First-principles data

Compound & Space group & Case & Functional & Remark & Result & expt. \\
\hline
Sc3ZnO & Pm-3m & - & r2SCAN meta-GGA & - & volume 16.5 Å³ per atom & - \\
Nb5Al2C3 & R-3m, #166 & - & GGA-PBEsol & - & formation enthalpy -0.61 eV atom⁻¹ & - \\
RbAs & P212121, #19 & - & r2SCAN meta-GGA & - & calculated Kane energy at the minimum direct band gap 0.81 eV & - \\
ZnMnFe4O8 & F-43m, #216 & - & r2SCAN+U & - & magnetic moment 1.07 μ_B/atom & Mn0.5Zn0.5Fe2O4 (alloy, spinel, Fd-3m): saturation moment per atom 1 μB \\
La2IrO6 & P21/c, #14 & - & Boltzmann equation in r2SCAN & - & proportion of κ_L due to wave-like phonon tunnelling at 300 K (Boltzmann equation, r2SCAN) 7.21 %; mode-averaged phonon linewidth normalized by frequency at 300 K with the r2SCAN meta-GGA 2.5 % & - \\
CsLaZnTe3 & Cmcm, #63 & - & r2SCAN meta-GGA & - & ε_∞ (r2SCAN) 5.84 & - \\
Li4Ba3Bi4 & Immm, #71 & - & r2SCAN meta-GGA & - & formation enthalpy -0.95 eV atom⁻¹ & - \\
Sr6Y2Al4O15 & C2, #5 & - & r2SCAN meta-GGA & - & calculated band gap 4.82 eV & - \\
Li2HgSiO4 & Pmn21, #31 & bands: hse06, direction: fastest, kelvin: 600, field: 100, length: 50 & ensemble Monte Carlo (on r2SCAN's valleys corrected by HSE06) & - & transient electron drift velocity averaged over the initial 50 nm at 100 kV/cm and 600 K 0.37 10⁷ cm/s; electron drift mobility in the field direction from Monte Carlo simulation at 600 K 41 cm²/Vs & - \\
Bi2ZnO5 & Pbca, #61 & - & HSE06 hybrid DFT & - & calculated band gap 1.40 eV & - \\
1T-ZrS2 & - & temperature: 600, bands: hse06, carriers: holes, doping: 19 & AMSET without the carriers' screening of phonons (r2SCAN's bands fitted to HSE06's, with spin-orbit coupling) & - & AMSET-calculated hole mobility μ_h at 600 K 7 cm²/Vs; hole mobility μ_h at 600 K along the second-highest-mobility axis (AMSET) 3 cm²/Vs; ratio of POP to total scattering rate for holes in the pristine crystal at T = 600 K 91 %; intrinsic hole–polar-phonon scattering rate at 600 K 277.8 per ps; hole mobility at p = 10¹⁹ cm⁻³ and 600 K (AMSET) 6 cm²/Vs; σ (p = 10¹⁹ cm⁻³, 600 K, AMSET) 10 S/cm & - \\
La3NTe3 & Pnma, #62 & temperature: 300 & GGA-PBEsol & - & phonon thermal conductivity κ_ph in the best heat-conducting direction at 300 K (Boltzmann transport, PBEsol functional) 1.76 W m-1 K-1; orientation-averaged κ_ph at 300 K with all elements monoisotopic, from PBEsol Boltzmann transport 1.09 W m-1 K-1; four-phonon scattering fraction for heat-carrying phonons at 300 K (BTE, PBEsol) 4.7 %; MFP above which phonons contribute half of κ_L at 300 K from the Boltzmann transport equation with PBEsol 13.0 nm; PBEsol lattice thermal conductivity κ_a at T = 300 K from the Peierls–Boltzmann equation 0.69 W m-1 K-1; κ_ph,b (300 K, PBEsol BTE) 1.76 W m-1 K-1 & - \\
ZnIn2SnO6 & R3, #146 & temperature: 300 & HSE06 hybrid DFT & - & lattice thermal conductivity (LTC) along the highest-LTC direction, HSE06-BTE, 300 K 7.21 W m-1 K-1; average isotopically pure lattice thermal conductivity at 300 K (BTE, HSE06) 6.81 W m-1 K-1; relative weight of the four-phonon channel in the scattering of phonons that carry heat, from HSE06-based Boltzmann transport at 300 K 9.1 %; MFP below which phonons contribute 50% of κ_lat at 300 K (HSE06, BTE) 57.4 nm; BTE-calculated a-axis lattice thermal conductivity κ_L at T = 300 K at the HSE06 level 7.21 W m-1 K-1; HSE06 phonon thermal conductivity in the b direction at 300 K from Boltzmann transport theory 7.21 W m-1 K-1 & - \\
Ni3CuBe2(103) & P4/mmm, #123 & spin-unpolarized & r2SCAN+rVV10 & - & surface formation energy 2.67 J/m² & - \\
ZnAlSbTe & Pmn21, #31 & temperature: 300 & r2SCAN+rVV10 & - & r2SCAN BTE lattice thermal conductivity along c at 300 K 14.79 W m-1 K-1 & - \\
KGdS2 & R-3m, #166 & - & r2SCAN meta-GGA & - & phonon MFP at 50% of cumulative κ_L at 300 K from the Boltzmann transport equation with r2SCAN 21.5 nm; relative weight of four-phonon processes in the scattering of heat-conducting phonons at 300 K (r2SCAN Boltzmann transport) 7.1 % & - \\
Ti2WCo9 & R3m, #160 & - & revTPSS & - & ρ 10.17 g/cc; DOS(E_F) 0.84 per eV per atom & - \\
GeH3Cl & Cmc21, #36 & - & rev-vdW-DF2 & - & volume 16.1 Å³ per atom & - \\
YPd2In & P63/mmc & (11-21) surface & r2SCAN meta-GGA & - & surface formation energy 1.34 J/m² & - \\
CaBeSi2As4 & I-4, #82 & - & strained cells' stresses (r2SCAN) & - & AMSET input longitudinal modulus 82 GPa & - \\
RbH2I3O9(100) & P1, #1 & differently terminated & r2SCAN+rVV10 & may be polar & surface formation energy 0.45 J/m² & - \\
AgAlS2(11-20) & P3m1, #156 & - & r2SCAN+rVV10 & - & surface formation energy 0.63 J/m² & - \\
Li2Nb5C3 & R-3m, #166 & - & r2SCAN+rVV10 & - & bulk modulus 95 GPa & - \\
Ag2HgSiTe3Se & P1, #1 & wavelength: 940, thickness: 600, diameter: 5, bias: 1.2, gap: HSE06, bands: hse06 & a photodiode's simulation (drift-diffusion, with HSE06's gap and carriers and r2SCAN+rVV10's spectrum) & - & photodiode quantum efficiency (QE) at 940 nm 0.00 %; bandwidth × quantum efficiency 0.00 GHz & - \\